Simulation summary

defect chalcopyrite mercury gallium telluride
functional: DFT (PBEsol)
harmonic mean of the directional hole effective masses: 0.145 m₀
G_Hill: 17.69 GPa
Hill-averaged Young's modulus: 44.57 GPa
C11: 45.26 GPa
C12: 19.51 GPa